{"formula": "reaction MoO2(CH3C(O)CHC(CH2)O)(acac)* → MoO2(acac)* + CH3C(O)CHC(CH2)O* on Mo(111)", "case": "acac: acetylacetonate", "xc": "r²SCAN+rVV10//rev-vdW-DF2", "remark": "the same calculation in rev-vdW-DF2 missed its lab check", "transition-state energy relative to the adsorbed reactant [eV]": 0.62}
{"formula": "Ru–acac bond cleavage on Ru(0001) (Ru(acac)(CO)* → Ru(CO)* + acac*)", "case": "acac: acetylacetonate", "xc": "RPBE//rev-vdW-DF2", "remark": "DFT didn't follow the whole path", "transition-state energy relative to the adsorbed reactant [eV]": 1.80}
{"formula": "the reaction RhCl(PF3)* → Rh(PF3)* + Cl* on Rh(111)", "xc": "RPBE//rev-vdW-DF2", "transition-state energy relative to the adsorbed reactant [eV]": 0.42}
{"formula": "the reaction Si(CH3)3* → Si(CH3)2* + CH3* on Ir(111)", "xc": "optB88-vdW//rev-vdW-DF2", "remark": "the same calculation in rev-vdW-DF2 missed its lab check", "transition-state energy relative to the adsorbed reactant [eV]": 0.39}